DFT results

Q: What does r²SCAN+rVV10 give for a surface Cu atom (bonded to O; 1.1 Å below the adsorbate-free surface's top heavy atom; one of 2 alike) beside reacted NF3 (split into NO (with O from the slab, with no bond to the surface) and 3 × F (on Cu)) on bare Cu2O(111) (coverage 0.81 per nm²) (remark: another termination may be more stable; the surface is metastable, as it has a lower form; includes a rearrangement of the slab; other products may be lower)?
A: The Cu–O bond length is 1.89 angstrom.